Computed values

1. diamond cubic Si (Fd-3m), interstitial H next to interstitial O, charge 0, spin 1/2, about Cs symmetry, nucleus: Si with 4 Si at 2.34 to 2.36 Å, 5.67 Å from the atom with the most spin: DFT-HSE06 (remark: this charge is never the stable one; probably depends on the cell's size) net spin on the atom (in its Voronoi cell) 0.006 electrons, net s spin on the atom (in its PAW sphere) 0.003 electrons, net p spin on the atom (in its PAW sphere) 0.001 electrons
2. 4H-SiC, (F_{C} + P_{Si}) complex, 4H polytype, charge +1, spin 1/2, on the hexagonal site of Si and the quasi-cubic site of C, about C1 symmetry, nucleus: Si with 3 C at 1.86 to 1.88 Å, with the most spin: PBEsol on HSE06 geometries net spin on the atom (in its Voronoi cell) 0.338 electrons